First-principles data

Task: estimate the HSE result for a barium–barium defect pair (Ba_Hf–Ba_Hf) in monoclinic HfO2 (charge -1, spin 1/2, about C1 symmetry, nucleus: Ba with 10 O at 2.32 to 3.31 Å, part of the defect, 2.45 Å from the atom with the most spin) (remark: this charge is never the stable one; the isotropic part lacks core polarization).
Answer: isotropic ¹³⁷Ba hyperfine coupling a 62.2 MHz and anisotropic ¹³⁷Ba hyperfine parameter b (A∥ = a + 2b) 23.0 MHz